ReFe2Si [Fm-3m]
functional: SevenNet-0 (machine-learned potential)
formation energy: -0.29 eV/atom

ζ-Fe2N-type ditungsten carbide
functional: AM05
formation energy: -0.07 eV/atom
experimental value: W2C (P-3m1): formation enthalpy = -26.4 kJ/mol (298 K)